DFT results

compound, space group, case, theory, remark, calculated band gap [eV]
TiNb15, Pm-3m, ε_biax = +0.8% in the (110) plane, hybrid DFT (HSE06), -, 0.0
Mg2RuH6, Fm-3m, P = 6 GPa, hybrid DFT (HSE06), -, 4.6
C4H9PO4S, Pc, -, r²SCAN+D3(BJ), -, 4.3
MoNi5Al4, P4/mmm, ε_biax = +1% in the (001) plane, hybrid DFT (HSE06), -, 0.0
HfPdP, P-62m, -, hybrid DFT (HSE06), -, 0.0
SnPt2SeS2, C2/m, -, hybrid DFT (HSE06), doubtful, 0.5
BaIrRh2In4, R-3m, ε_biax = +1.5% in the (11-20) plane, DFT (r2SCAN), -, 0.0
Cs2Ca2PAs, P4mm, -, DFT (PBEsol), -, 1.6
RhCu3Al4, P4/mmm, -, DFT (r2SCAN), -, 0.0
RbKSrCr2O8, R3m, ε_biax = +1.5% in the (0001) plane, DD-PBE0, -, 6.2
LiTaPt2, P4/mmm, -, DFT (r2SCAN), -, 0.0
lead zinc tungstate, I4/m, -, DD-RSH-CAM, -, 3.7